Simulation summary

EAM (force field) predicts that hcp Cu (0001) (10.3 Å film) has a specific surface energy of 1.51 J m-2. Measurements on Cu (Fm-3m) find a mean surface energy of 1.72 J/m² (at melting point).
GGA-PBE gives a neutral Ga-on-As antisite (next to 3 Ga and 1 In) in In2Ga2SbAs3 [R3m] (32-atom cell, from the pure elements) an E_f of 1.29 eV.